Computed values

r2SCAN meta-GGA predicts that Pb2NbTiO6 (Pmm2) has a mean atomic volume of 12.9 Å3/atom.
GGA-PBE gives PtIrSi2 (P2_1/m) (remark: doubtful: it includes the strain energy of another functional's geometry) a formation energy of -0.73 eV atom⁻¹.